Calculated properties

Within PBEsol on HSE06 geometries, the C–C complex (C_O–C_O) in monoclinic zirconium dioxide (charge -1, spin 1/2, on the O site with 4 Zr at a mean 2.21 Å and the O site with 3 Zr at a mean 2.09 Å, about C1 symmetry, nucleus: Zr with 6 O at 2.11 to 2.21 Å and 1 C at 2.41 Å, 2.95 Å from the atom with the most spin) (remark: hardly checked against measurements for such a metal; this charge is never the stable one; much of the isotropic part may be the PAW potential's error; the isotropic part is numerically unsure by about 3 MHz; the orbital term is left out, and may be large; the isotropic part lacks core polarization) is found to have a ⁹¹Zr isotropic hyperfine coupling constant of -33.2 MHz.

An ordered monolayer of the aminosilane C22H49NSi (O-H* + R-SiMe2(NMe2) → O-SiMe2R* + HNMe2, R = octadecyl) on hydroxylated wurtzite ZnO(0001), with 5.6 bridging OH per nm² (packing density 2.77 molecules/nm², 1 per supercell) was studied in BEEF-vdW on rev-vdW-DF2 geometries (remark: not checked against measurements; the polar slab has an unscreened field), where its per-molecule reaction energy ΔEr (from the uncoated surface and gaseous reactant, ΔEr < 0 favorable) equals -1.82 eV.

an extra Sn atom in amorphous Ti35Al15N50 (relaxed from the largest voids, mean over sites) was studied in RPBE on r²SCAN geometries (remark: not checked against measurements; a learned potential made the glass), where its solution energy with respect to elemental bulk Sn equals 1.88 eV.

the gas-phase F/N(CH3)2 exchange between InF3 and Al(N(CH3)2)3 yielding In(N(CH3)2)F2 and Al(N(CH3)2)2F was studied in PBE0-D3(BJ)//ωB97X-D3(BJ) (remark: not checked against measurements), where its ΔH of reaction at 298 K equals -74.9 kJ mol⁻¹.

a single Ni-for-Si substitution 5.1 Å under the mixed Si–Ti termination of Ti5Si3(0001) was studied in rev-vdW-DF2, where its signed vertical distance of Ni above the clean slab's top atoms equals -5.10 angstrom, its Ni displacement from the ideal lattice site equals 0.04 angstrom, its d_min(Ni–Ti) equals 2.56 angstrom, its d_min(Ni–Si) equals 2.88 angstrom, its Ni Bader charge equals -1.48 e and its largest host-lattice atomic displacement u_max equals 0.08 angstrom.

Within HSE06, La on Hf's site next to Nb on Hf's site in monoclinic HfO2 (space group P21/c) (charge -1, spin 1/2, about C1 symmetry) is found to have a spin population summed over all Hf atoms of 0.04 electrons, a spin population summed over all La atoms of 0.00 electrons, a spin population summed over all Nb atoms of 0.76 electrons and a spin population summed over all O atoms of 0.20 electrons.

Within BEEF-vdW on rescaled rev-vdW-DF2 geometries, a single Hf-for-Ni substitution 5.0 Å under the mixed Ni–Si termination of NiSi(010) (crystal axes b, a, c in order of increasing length) (remark: the same calculation in rev-vdW-DF2 missed its lab check on pure metals) is found to have a substitution energy ΔE_sub (Hf source: solid Hf, Ni sink: bulk ferromagnetic Ni) of 2.07 eV.

A recoiling Te atom in Sb2Te3 (antimony(III) telluride) (tetradymite structure, PKA bonded to 3 Sb, 140-atom supercell at 0 K, r2SCAN+rVV10 lattice, recoil about 3° off a bond axis, pointing away from that neighbour, 86° from the nearest bond direction, 122° from the c axis, impact parameter 1.2 Å with the Te atom 3.7 Å ahead, single trajectory at 11.9 eV recoil energy) was studied in r²SCAN molecular dynamics, where its PE at 885.47 fs, referenced to the perfect lattice equals 5.50 eV.

A C atom (bonded to 3 H and Si; one of 3 alike) of intact adsorbed SiMe3(OMe) on bare Ru(0001) (coverage 0.99 per nm²) was studied in PBEsol ΔSCF on r²SCAN+rVV10 geometries (remark: not checked against measurements; the hole is probably overscreened in this small cell; a charge-transfer final state, so the main line may lie higher), where its core-level C 1s binding-energy shift (relative to C bonded to 3 H and Si in gaseous SiMe3(OMe), after adding the adsorbate-free surface's work function) equals 0.32 eV.

Within rev-vdW-DF2, a single Ge adatom on Ge(100)-(2×1), with one H on each dimer atom (remark: not checked against measurements) is found to have an atomic adsorption energy with respect to the isolated atom (negative means binding) of -2.699 eV.

one H atom on free-standing monolayer h-BN with a 21.8° tilt boundary of pentagons and heptagons, with B-B bonds (the relaxed defect's two sides differ, and one is called the upper, at the transition state for passing through) was studied in r²SCAN+rVV10, where its harmonic wavenumber ν̃ of the highest-frequency guest mode (rigid membrane) equals 2844 1/cm, its 2nd highest harmonic wavenumber of the guest with the sheet frozen equals 2096 1/cm and its 3rd highest guest frequency from a partial Hessian with the sheet frozen, negative if imaginary equals -1146 1/cm.

The N–Ge complex (N_O–Ge_Al) in alpha-aluminum oxide (charge +1, spin 1/2, about C1 symmetry, nucleus: Ge with 1 N at 1.85 Å and 5 O at 1.85 to 1.99 Å, part of the defect, 1.85 Å from the atom with the most spin) was studied in PBEsol on HSE06 geometries, where its ⁷³Ge quadrupolar coupling constant equals 33.9 MHz and its ∫(ρ↑ − ρ↓) dV over the atom's Voronoi cell equals -0.002 electrons.

Sn_3 supported on the 0.5 ML (2×1) phase of O chemisorbed in the threefold hollows of W(110) (lowest-energy isomer identified, without surface reaction) was studied in RPBE (remark: the same calculation in r2SCAN+rVV10 missed its lab check), where its cluster binding energy per atom vs. separated adatoms on the surface (positive = bound) equals -0.03 eV, its energy required to detach a single atom from the cluster onto the bare surface as an isolated adatom equals -0.10 eV and its mean adsorption energy per atom relative to free atoms (positive = exothermic) equals 2.79 eV.

Within r²SCAN + T-matrix and Boltzmann transport, a Pt substitutional on Al in AlN (aluminum nitride) (defect conc. 1E20/cm3, q = +1, 2 unpaired e⁻, excl. free-carrier scattering) (remark: this method missed its lab check on dopants that give free carriers; the defect's scattering is probably a little low; leaves out scattering by the defect's spin or reorientation) is found to have an average inverse relaxation time for phonon-defect scattering at 2 THz (force-constant change ΔK only) of 1.1 ns⁻¹, an average inverse relaxation time for phonon-defect scattering at 3 THz (force-constant change ΔK only) of 8.3 ns⁻¹, an average inverse relaxation time for phonon-defect scattering at 4 THz (force-constant change ΔK only) of 56 ns⁻¹, an average inverse relaxation time for phonon-defect scattering at 6 THz (force-constant change ΔK only) of 190 ns⁻¹, an average inverse relaxation time for phonon-defect scattering at 8 THz (force-constant change ΔK only) of 110 ns⁻¹ and an average inverse relaxation time for phonon-defect scattering at 12 THz (force-constant change ΔK only) of 92 ns⁻¹.

TiN(100) with one Ti at 4.2 Å depth replaced by Zr was studied in BEEF-vdW on rescaled rev-vdW-DF2 geometries (remark: the same calculation in rev-vdW-DF2 missed its lab check on pure metals), where its E_sub (Zr replacing Ti, solid Zr and Ti as references) equals 0.47 eV.

Within RPBE//rev-vdW-DF2, the elementary step Si(CH3)2(OC(CH3)(CHC(CH3)(O)))* → Si(CH3)2* + acac* over Pt(111) (acac: acetylacetonate) (remark: not checked against measurements) is found to have a reaction energy for separately adsorbed reactants and products of 0.38 eV.

Ga on Si's site near the interface of amorphous SiO2 on amorphous InGaZnO4 (model 2) (2.8 Å into the amorphous SiO2 from interface 1, at a site bonded to 4 O) was studied in HISS (remark: one site in one model; involves a charge at which the stack's own anions bond to each other; the same calculation in HSE06 missed its lab check), where its effective U for charge state 0 equals -0.22 eV.

Within r²SCAN, Mg at the fcc Ir Σ7 (321)[-111] symmetric tilt GB (1 solute atom per 0.83 nm²) (remark: only its sign was checked against measurements) is found to have a free-surface minus interface segregation energy per solute atom (Rice-Wang, negative = embrittling), with the solute at its as-cleaved surface site of -0.21 eV and a change in the Griffith work of interfacial separation due to the solute (solute left at the site where cleavage finds it) of -0.04 J/m^2.

A Ca substitutional on Ga in GaN (gallium(III) nitride) (charge 0, spin 1/2, about Cs symmetry, nucleus: Ga with 4 N at 1.93 to 1.95 Å, 4.67 Å from the atom with the most spin, mean of 2 alike) was studied in PBEsol on HSE06 geometries (remark: the isotropic part lacks core polarization), where its A_iso(⁶⁹Ga) equals -9.91 MHz and its axial hyperfine coupling constant b of ⁶⁹Ga (with A∥ = a + 2b) equals 2.46 MHz.

Vacancy-mediated Mn diffusion in TaN (tantalum mononitride) (space group P-62m) (substituting for Ta, as a complex with a vacant Ta site) was studied in RPBE on r²SCAN geometries (remark: not checked against measurements; activation energies built on it missed their lab check), where its migration energy in the (001) plane equals 3.86 eV, its upper bound on the migration barrier for three-dimensional diffusion equals 4.55 eV and its highest saddle-point energy for solute jumps, relative to the most stable solute–vacancy pair equals 1.03 eV.

The reaction Ga(C2H5)3(g) → Ga(C2H5)2* + C2H5* (dissociative adsorption) at two atoms of one trimer (bare As and bare As) on bare (111)B face of InAs reconstructed with 2×2 periodicity (surface cell area 1.92 nm²) was studied in r²SCAN+rVV10 (remark: not checked against measurements), where its energy of adsorption before reaction, with negative values for bound states equals -0.89 eV and its reaction energy for the lowest-energy site found, from separated reactants to product equals -1.40 eV.

The ligand transfer F* + Al(CH3)3 → CH3* + AlF(CH3)2, which hands CH3 to the added Al atom (originally bonded to 5 F; already with 2 CH3 in place of as many F) on α-AlF3(01-12) with an added AlF3 monomer (surface unit cell of 1.92 nm²) was studied in HSE06-D3(BJ)//r²SCAN+rVV10 (remark: not checked against measurements; other bonds change too; the product has a lower form), where its energy of reaction between the separated reactants and the separated products equals 1.34 eV and its E_des(product) equals 2.41 eV.

Within transition-state theory with Eckart tunneling on PW6B95-D3(BJ)//ωB97X-D3(BJ), gas-phase protolytic ligand exchange between WBr5 and (CH3)3CNH2 forming W((CH3)3CNH)Br4 and HBr (remark: the same calculation in ωB97M-V missed its lab check on rates; strong spin-orbit coupling is left out) is found to have a log10 of the bimolecular rate constant in cm³/(molecule·s) at 100 °C (high-pressure limit) of -19.1, a log10 of the bimolecular rate constant in cm³/(molecule·s) at 200 °C (high-pressure limit) of -18.5, a log10 of the bimolecular rate constant in cm³/(molecule·s) at 300 °C (high-pressure limit) of -18.0 and a log10 of the bimolecular rate constant in cm³/(molecule·s) at 400 °C (high-pressure limit) of -17.6.

Within optB86b-vdW on r²SCAN geometries, vacancy-mediated Os diffusion in MoSi2 (molybdenum disilicide) (space group I4/mmm) (substituting for Mo, as a complex with a vacant Mo site) (remark: not checked against measurements; an upper bound; activation energies built on it missed their lab check) is found to have a migration energy in the (001) plane of 5.95 eV, an upper bound on the migration barrier for three-dimensional diffusion of 8.04 eV and a highest saddle-point energy for solute jumps, relative to the most stable solute–vacancy pair of 5.26 eV.

Within PBE0-D3(BJ) on r²SCAN+rVV10 geometries, the reaction Na-O + HF → Na-F + H-O of one molecule with one Na-O bond in a-Na2Si2O5 (reacting bond 2.2 Å long, chosen for low transition-state and product energies, attacked atom Na bonded to 3 O, leaving atom O bonded to 1 Si and 2 Na, angles 87° and 145° to the bond) (remark: the same calculation in r2SCAN+rVV10 missed its lab check on reaction energies; a learned potential made the glass; other bonds change too; the search is unsure in glasses with a metal; the molecule falls apart with no barrier) is found to have a reaction energy ΔE referenced to the isolated molecule and the bare glass, negative if favorable of -1.95 eV.

the reaction Hf(HN(CH3)2)(N(CH3)2)2N* → Hf(N(CH3)2)2N* + HN(CH3)2* on Hf/N-terminated HfN(100) was studied in RPBE//rev-vdW-DF2 (remark: no saddle, and the path may rise further), where its activation energy along the proposed path, from the adsorbed reactant equals 0.41 eV.

*CH3 decomposition to *CH2 + *H over Rh(211) already covered by 7.5 CH3/nm² (1.07 nm² surface supercell) was studied in rev-vdW-DF2 (remark: this method missed its lab check on clean surfaces' barriers; an adsorbed state may be short-lived; the layer rearranges into a higher form than its reference, and a lower one may exist), where its Ea of the reverse step, with the products adsorbed apart as the reference equals 0.61 eV.

an In atom dissolved interstitially in amorphous TaN (initially placed in the largest voids and relaxed, averaged over sites) was studied in r²SCAN (remark: this method missed its lab check; a learned potential made the glass; an estimate, as the glass settled further at some sites; single hops understate the barrier to diffusion), where its dissolution energy at the saddle point of the lowest-barrier hop, relative to bulk In equals 5.47 eV.

Within PBEsol on rescaled r²SCAN geometries, one additional Ar atom incorporated in an amorphous MoN matrix (averaged over structural models, ZPE neglected) (remark: not checked against measurements; the glass itself settled at a site, which makes this unsure; a most stable site has a host atom moved to another place, and a lower one may have been missed; a site's energy may be too low, if the glass itself settled; a learned potential made the glass) is found to have an E_sol at the most favorable site per atom, from gaseous Ar of 3.40 eV.

Within DLPNO-CCSD(T)/CBS//B3LYP-D4 plus ωB97M-V/SMD solvation, the aqueous cleavage of the Si-N bond of SiF3-N(CH3)SiH3 (a cluster model of SiCN) by OH⁻ (3 further explicit waters, etchant at 1 mol/L, associative path) (remark: this method missed its lab check; the change with temperature is unreliable; ωB97M-V's Si-N barriers are far below those from measured etch rates) is found to have a log10 of the Eyring rate constant per bond (s⁻¹) at 80 °C and 1 M etchant of 4.9.

the aqueous oxidation of the Si-Si bond of SiH(NH2)2-SiH3 (a cluster model of silicon-rich nitride) by HO2⁻ (3 further explicit waters, etchant at 1 mol/L, multistep oxidation) was studied in r²SCAN-D4/SMD//B3LYP-D4 (remark: this method missed its lab check; the change with temperature is unreliable; probably overstates the barrier, as another protonated group would leave first), where its log10 of the Eyring rate constant per bond (s⁻¹) at 80 °C and 1 M etchant equals 7.9.

Within r²SCAN+rVV10, one HCl molecule on free-standing monolayer h-BN with a triangular 16-atom hole (ten B and six N) whose 12 rim atoms are replaced by O (upper-side physisorption minimum, relaxed defect with inequivalent faces (one labelled upper)) is found to have a r_ClH of the molecule of 1.290 angstrom, a maximum displacement d_max of any atom in the sheet of 0.05 angstrom and a net spin moment of 0.00 μ_B.